According to HSE06 hybrid DFT, AmMn4LaCa2O12 [No. 6] has a calculated bandgap of 0.0 eV.
According to HSE06 hybrid DFT, RbNdF4 [Pnma] (remark: 4f levels left out) has a calculated bandgap of 9.1 eV.
According to HSE06 hybrid DFT, SrCo2SbN [Cmcm] has a calculated bandgap of 0.0 eV.
At the r2SCAN meta-GGA level, Zr2Hf2N3 [No. 12] shows a calculated bandgap of 0.0 eV.
According to HSE06 hybrid DFT, VHfO4 [No. 109] has a calculated bandgap of 2.5 eV.
At the HSE06 hybrid DFT level, YSeF [No. 129] shows a calculated bandgap of 1.9 eV.
At the r2SCAN meta-GGA level, ZrHf2ScN4 [No. 10] shows a calculated bandgap of 0.0 eV.
According to HSE06 hybrid DFT, MnAlSiO5 [Pnnm] has a calculated bandgap of 3.9 eV.